r2SCAN molecular dynamics run on Si(111), with one Cl on each top Si atom, then modified (Cl replaced by F: 2.6 per nm²), recoil ejection of SiF from the surface, kick along the outward normal to the group SiF as a whole, which has 3 Si-Si bonds to the surface and whose Si lies 2.06 Å below the highest atom, 1.15 nm² cell at 0 K, one trajectory after a recoil of 7.731 eV finished: force pulling the SiF fragment back toward the surface at 109.73 fs = 0.41 eV/Å, force pulling the SiF fragment back toward the surface at 135.88 fs = 0.21 eV/Å
RPBE at r2SCAN's lattice run on MgO, B-for-Mg substitution paired with a Sc-for-Mg substitution, charge +1, Cs symmetry, local vibrational mode: the 2nd highest of 3 (remark: its lab check passed, but had no case like this) finished: harm. freq. = 775 cm⁻¹
r2SCAN+rVV10 run on glassy TiSi2O6, one H2O molecule, solute at rest in its lowest-energy site in one amorphous cell, centred 2.09 Å from the nearest atom of the solute-free host, minimum solute–host separation r(H–O) = 1.61 Å (remark: a learned potential made the glass; bonds of the glass change) finished: harmonic wavenumber ν̃ of the 7th highest guest mode in a rigid glass matrix = 440 cm⁻¹, harmonic wavenumber ν̃ of the 8th highest guest mode in a rigid glass matrix = 280 cm⁻¹, harmonic wavenumber ν̃ of the 9th highest guest mode in a rigid glass matrix = 140 cm⁻¹
TASK on r2SCAN+rVV10 geometries run on 2H-WSe2 (P63/mmc) with P on 2.08% of the Se sites (6.7×10²⁰ cm⁻³), bulk layered crystal, periodic array of neutral dopants, at the undoped r2SCAN+rVV10 lattice, no spin-orbit coupling (remark: not checked against measurements) finished: rigid-band E_V − E_F of the undoped host at the same hole density = 0.300 eV, DOS(E_F) of the pristine host under equivalent rigid-band hole doping = 5.4e+21 per eV per cm³